Calculated properties

hydroxylated wurtzite ZnO(101̄0) with 3.0 terminal OH, 3.0 bridging OH and 3.0 H₂O per nm², surface Zn atom (bonded to 3 O, and to Cl of the adsorbate; 1.6 Å below the adsorbate-free surface's top heavy atom) beside reacted MoO2Cl2 (split into ClHMoO3 (with OH from the slab, with no bond to the surface) and Cl (on Zn)), coverage 0.75 per nm² | PBEsol ΔSCF on r²SCAN+rVV10 geometries (remark: its lab check passed, but had no case like this; its calibration, in a metal, may not carry over; other products may be lower) | core-level Zn 2p3/2 binding energy (from the vacuum level of the adsorbate-free surface, calibrated to one measured line): 1026.11 eV